Simulation summary

| Crystal | Symmetry | System | Method | Remark | Result |
|---|---|---|---|---|---|
| 3C-silicon carbide | - | carbon-on-silicon antisite defect complexed with nitrogen incorporated on the carbon sublattice, lowest formation energy configuration for each q | r2SCAN | not checked against measurements | lowest principal value of the elastic dipole (positive if it expands the crystal) (charge +1, Fermi level at the valence band top) -20.3 eV; middle principal value of the elastic dipole (positive if it expands the crystal) (charge +1, Fermi level at the valence band top) -20.3 eV; highest principal value of the elastic dipole (positive if it expands the crystal) (charge +1, Fermi level at the valence band top) 3.4 eV |
| beta-gallia | C2/m | nitrogen incorporated on the oxygen sublattice complexed with sulfur incorporated on the oxygen sublattice, lowest formation energy configuration for each q | r2SCAN | not checked against measurements | lowest principal value of the elastic dipole (positive if it expands the crystal) (charge +3, Fermi level at the valence band top) 6.6 eV; middle principal value of the elastic dipole (positive if it expands the crystal) (charge +3, Fermi level at the valence band top) 15.7 eV; highest principal value of the elastic dipole (positive if it expands the crystal) (charge +3, Fermi level at the valence band top) 29.1 eV |